Calculated properties

Formula	Space group	Functional	Remark	Result
VS2H	R3m, No. 160	rMS-RPBEl	doubtful: it includes the strain energy of another functional's geometry	heat of formation -0.49 eV/atom
TaNbW2Co8	P3m1, No. 156	BEEF-vdW	-	heat of formation -0.04 eV/atom
Mn7Pb	Fm-3m, No. 225	PET-OMat-S (machine-learned potential)	-	polycrystalline longitudinal sound velocity 5.013 km s⁻¹; isotropic aggregate VS 2.602 km s⁻¹; Debye temperature from elastic wave velocities 365.6 K
RuGeO4	Cmmm, No. 65	DFT-r2SCAN	-	volume per atom 10.0 Å³ per atom